According to HISS, a (001)-oriented surface of Ni₃Ge₄ in C2/m (4.7 Å film) (remark: doubtful: it includes the strain energy of another functional's geometry) has a surface energy γ of 1.24 J/m². At the SevenNet-0 (machine-learned potential) level, RuPdO₄ in Cmmm (remark: without LO-TO splitting) shows a highest Γ-point phonon frequency of 607 1/cm.